Simulation summary

Cs2HfSe3 (Cmcm) was studied in r2SCAN, where its E_f equals -1.6 eV/atom.